First-principles data

Compound; Symmetry; Case; Functional; Remark; Result
CaNi3Sb2; C2/m, monoclinic; -; r2SCAN; -; volume 18.6 Å³/atom
ordered ZnIn1.5Al0.5O4; R-3m, rhombohedral; -; r2SCAN; -; "calculated widest gap near the Fermi level 2.313 eV; calculated gap between filled and empty levels 2.313 eV"
MgTe; R-3m, rhombohedral; sheet, number of layers: 1; LDA; -; cleavage energy 0.13 J/m2
HfNbCSn (11-20) surface; P-3m1, trigonal; 6.5 Å slab; r2SCAN+SOC; -; work function 3.74 eV
SrIr2Ge2 (100) surface; I4/mmm, tetragonal; 6.3 Å slab; PET-OMAD-S (machine-learned potential); -; surface energy 1.47 J/m2
AgCu3 (110) surface; P4/mmm, tetragonal; 11.4 Å slab; BEEF-vdW; doubtful; density of states within about 0.2 eV of the Fermi level 0.338 states/eV per atom
SrHN (100) surface; I4mm, tetragonal; 9.4 Å slab; HSE12; -; electron affinity 1.18 eV
ordered In0.5Ga0.5P0.25Sb0.75; P3m1, trigonal; neutral P antisite on the In site (next to 4 Sb), 32-atom cell, μ_i = μ_i(pure element); r2SCAN; -; defect formation energy 1.68 eV